## the gas-phase dissociation TiCl3(acac) → TiCl2(acac) + Cl, acac: acetylacetonato
r2SCAN-D4//ωB97X-D3(BJ) results
remark: not checked against measurements
ΔE_diss(0 K): 3.28 eV

## C (Fd-3m), Rh on C's site, in its lowest form at each charge
HSE06 results
Ω_rel at q = 0: 11.9 Å³
formation energy sensitivity to equibiaxial tensile strain in the (001) plane for the defect with charge 0, ∂E_form/∂ε: -617 meV/%
rate of change of the formation energy with uniaxial-stress tensile strain along [110], q = 0, lowest value over orientations: -348 meV/%
maximum ∂E_form/∂ε over orientations, uniaxial tension along [110] with lateral relaxation, charge state 0: -263 meV/%